silver zinc indium sulfide AgZn3InS5 (space group P21), (1 0 -2)-oriented surface by r²SCAN → surface energy per unit area 0.36 J/m²
hafnium iron silicide Hf2Fe3Si (space group P63/mmc), (11-22)-oriented surface by r²SCAN → surface energy per unit area 2.51 J/m²
Hf3TaGa2 intermetallic (space group Fmm2), (1 1 0)-oriented surface by r²SCAN → surface energy per unit area 2.21 J/m²
zirconium iron silicide ZrFeSi (space group Pnma), (1 0 1)-oriented surface by r²SCAN+rVV10 → surface energy per unit area 2.50 J/m²
In4TiO8 (space group C2/m), (11-2) surface by r²SCAN → surface energy per unit area 1.06 J/m²
ZrTaCo4 intermetallic (space group F-43m), (1 0 0)-oriented surface by r²SCAN → surface energy per unit area 2.58 J/m²
hafnium oxide Hf3O (space group R-3c), (0001)-oriented surface by r²SCAN → surface energy per unit area 2.02 J/m²
Nb6RhPd intermetallic (space group Pm-3), (3 2 1)-oriented surface by r²SCAN → surface energy per unit area 2.59 J/m²
fersmite (Nb2CaO6), (3 1 1)-oriented surface by r²SCAN → surface energy per unit area 0.98 J/m²
titanium tin nitride Ti2SnN (space group P63/mmc), (10-11)-oriented surface by r²SCAN → surface energy per unit area 1.40 J/m²
CaAcIn intermetallic (space group P63/mmc), (10-10)-oriented surface by r²SCAN → surface energy per unit area 0.84 J/m²
Sc4SbS3 (space group P63/mmc), (10-11) surface by r²SCAN+rVV10 → surface energy per unit area 1.15 J/m²
strontium tin oxide SrSn3O4 (space group P-62c), (30-31)-oriented surface by r²SCAN (remark: may be polar) → surface energy per unit area 0.57 J/m²
sodium scandium hafnium oxide NaScHfO4 (space group Pmc21), (0 1 0)-oriented surface by r²SCAN → surface energy per unit area 0.82 J/m²
MgZr8 (space group Cmcm), (150) surface by r²SCAN → surface energy per unit area 1.72 J/m²
Ba8Sr7Bi8CdIn8O48 (space group P1), (1-21) surface by r²SCAN → surface energy per unit area 1.17 J/m²